1. amorphous Ga2O3, O vacancy holding one H (charge 0; as H on metal; the missing O was bonded to 3 Ga; nearest metals Ga at 1.7 Å, Ga at 2.5 Å, Ga at 2.7 Å, Ga at 3.2 Å and Ga at 3.7 Å): LAK on r2SCAN geometries (remark: not checked against measurements; a learned potential made the glass; this form is never the stable one in HSE06) standard deviation of the complete electron paramagnetic resonance line shape from hyperfine coupling to indium, gallium and hydrogen nuclei 199.0 mT, rms EPR linewidth ΔB_rms (whole pattern, In, Ga and H hyperfine structure, top-contributing nucleus left out) 4.4 mT, fractional spin participation ratio in a supercell of approximately 180 atoms 0.017